Simulation summary

r²SCAN predicts that P at the Cu(111)/TaN(0001) coincidence interface with N-terminated WC-type TaN (solute at its lowest-energy site, one per 0.66 nm², with TaN strained -0.6% and -0.6% to fit a 4:3 surface-cell match at 30° rotation) (remark: an idealized interface, with no sites tried inside the TaN) has a shortest P-N distance from the solute of 1.72 Å, a Bader charge of the P solute of 0.32 e and a Voronoi volume of the P solute of 10.1 Å³.